Ca-Ni-In compound CaNiIn4 in #63, (110) face, thickness t = 4.2 Å by LDA (remark: doubtful) => DOS within ~0.2 eV of E_F 0.748 states/eV per atom
Zr2TiRuN4 (zirconium titanium ruthenium nitride) in #11 by r²SCAN => DOS within ~0.4 eV of E_F 0.246 states/eV per atom
BaMnZnSe3 (barium manganese zinc selenide) in #63, S-on-Se substitution (S_Se) (6-fold site), on 1 of 18 sublattice sites by r²SCAN (remark: not the ground state) => net spin magnetic moment per cell 30 Bohr magnetons, highest spin moment of any atom 4.599 Bohr magnetons
Pb3CdSn3Te7 (lead cadmium tin telluride) in #1 by r²SCAN => unit-cell parameter a 4.536 Å, lattice parameter b 7.827 Å, length of lattice vector c 13.61 Å
La-Rh-Sn compound La2RhSn4 in #38, (110) face, thickness t = 8.1 Å by LDA (remark: doubtful: it includes the strain energy of another functional's geometry) => surface energy per unit area 1.1 J/m^2
Ti-V compound TiV5, (110) thin film, ≈14-Å-thick layer, film plane {211} in the underlying cubic frame, outermost V exchanged for Nb by r²SCAN => DOS within ~0.2 eV of E_F 1.362 states/eV per atom
AgBSe2, Al-on-B substitution (Al_B) in a sheet, on 1 of 8 sublattice sites by HSE06 => calculated widest gap in the density of states around E_F 2.483 eV, calculated gap between the highest occupied and lowest unoccupied levels 2.483 eV
SnSi5 (tin silicide) in #36, neutral Sn monovacancy (V_Sn), 36-atom cell, Si-rich growth conditions by r²SCAN => defect formation energy 4.1 eV
Hf2ZrN (hafnium zirconium nitride) in #52, (100) face, thickness t = 11.1 Å by GGA-PBEsol => DOS within ~0.2 eV of E_F 0.951 states/eV per atom
enargite-type Cu3SbS4, Al-on-Cu substitution (Al_Cu) (site 2 of 2), on 1 of 12 sublattice sites by r²SCAN => unit-cell parameter a 7.559 Å, lattice parameter b 6.559 Å, length of lattice vector c 6.338 Å, ⟨d⟩ from the doped site to its 4 NNs 2.273 Å, volumetric strain based on volume per atom 1.485 %
Zr2Ge in I4/mcm, (101) surface, 10.4 Å film by MS-B86bl (remark: doubtful: it includes the strain energy of another functional's geometry) => surface energy per unit area 1.9 J/m^2
Ru-Sn compound RuSn2 in #140, Bi-on-Ru substitution (Bi_Ru), with 12.5% bismuth by rMS-RPBEl => DOS within ~0.4 eV of E_F 0.517 states/eV per atom
Nb2Ni3Si in P63/mmc by r²SCAN => unit-cell parameter a 4.825 Å, length of lattice vector c 7.642 Å, mass density 8.405 g/cm3, mean distance to the closest neighbouring atom 2.495 Å, minimum interatomic distance 2.376 Å
Nb-W-Cu-Al compound Nb2WCu2Al4 in #8 by SevenNet-l3i5 (machine-learned potential) (remark: doubtful: the cell and its end members may not have kept one structure) => mixing energy relative to W3Cu2Al4 and Nb3Cu2Al4 in the C2/m structure 11.45 meV atom⁻¹
W3SeO12 in #148 by r²SCAN (remark: doubtful) => average electron effective mass 0.61 m_e
InRbSeS in #10 by SevenNet-l3i5 (machine-learned potential) => transverse wave speed c_T in a polycrystalline solid 1.849 km/s, Debye characteristic temperature from elastic data 202.8 K
Fe-Al compound Fe5Al2 in #166, neutral Al monovacancy (V_Al), 28-atom cell, Fe-rich growth conditions by r²SCAN => defect formation energy 1.6 eV
Co-Ni compound Co2Ni, (001) thin film, ≈10-Å-thick layer, film plane {100} in the underlying cubic frame, outermost Co exchanged for Ru by r²SCAN => highest spin moment of any atom 1.959 Bohr magnetons
ZrNb3O6 (zirconium niobium oxide) in #148, W-on-Nb substitution (W_Nb), on 1 of 12 sublattice sites by HSE06 => calculated widest gap in the density of states around E_F 0.992 eV, calculated gap between the highest occupied and lowest unoccupied levels 0.893 eV, net spin magnetic moment per cell 1 Bohr magnetons, highest spin moment of any atom 0.424 Bohr magnetons
intermetallic UNi4Zn in F-43m, neutral uranium-on-zinc antisite defect, 24-atom supercell, referenced to the pure elements by PET-OMat-S (machine-learned potential) => defect formation energy 0.3 eV
ordered MnSi0.5Ge0.5 in #4 by HSE06 (remark: doubtful: it includes the strain energy of another functional's geometry) => mixing energy relative to MnSi and MnGe in the P213 structure 50.39 meV atom⁻¹
FrTl3I4 (francium thallium iodide) in #65, Zn-on-Tl substitution (Zn_Tl) (site 1 of 2), on 1 of 12 sublattice sites by HSE06 => calculated widest gap in the density of states around E_F 1.520 eV, calculated gap between the highest occupied and lowest unoccupied levels 1.062 eV, net spin magnetic moment per cell 1 Bohr magnetons, highest spin moment of any atom 0.548 Bohr magnetons
Zn5SSe2Te2 in #8, (010) face, thickness t = 4.1 Å by HSE06 => mean distance to the closest neighbouring atom 2.384 Å, slab thickness between the outermost nuclei 3.111 Å, minimum interatomic distance 2.259 Å
WSnS4 in P-3m1 by LDA (VWN) => calculated gap between the highest occupied and lowest unoccupied levels 0.000 eV
L12 Ir3Ta, Sc-on-Ta substitution (Sc_Ta), on 1 of 8 sublattice sites by r²SCAN (remark: doubtful) => substitution energy -0.2 eV
ordered Ca4Mg2.5Zn0.5 in #65 by GAM (remark: doubtful: it includes the strain energy of another functional's geometry) => formation energy 0.0 eV per atom
Pt-Ag-Cu-Al compound PtAgCuAl3 in #25, Zn-on-Cu substitution (Zn_Cu), on 1 of 4 sublattice sites by GGA-PBEsol => DOS within ~0.4 eV of E_F 0.394 states/eV per atom
Al3Ga3N2P4 in #6, neutral Al monovacancy (V_Al) (site 1 of 3), 24-atom supercell by r²SCAN => maximum host-atom displacement 0.314 Å
BaIn2Te4 (barium indium telluride) in #97, (100) face, thickness t = 8.5 Å by r²SCAN+D3(BJ)-ATM => surface energy per unit area 0.3 J/m^2
Ba-Al compound Ba2Al in #12, (010) face, thickness t = 4.5 Å by GGA-PBEsol => surface energy per unit area 0.5 J/m^2
TaMo3Se8 in Imm2, Bi substituting for Mo (site 2 of 2), 1 in 6 by rVV10 => substitution energy 4.2 eV
YV6Sn6 in P6/mmm by HSE12s => DOS within ~0.4 eV of E_F 0.415 states/eV per atom